First-principles data

Calculations on AgLiCO₃ (P1) (ordered P1 structure with 50% unlike-atom pairs) with PBEsol yield an energy relative to the P21 order with 67% unlike pairs of 11.74 meV/atom.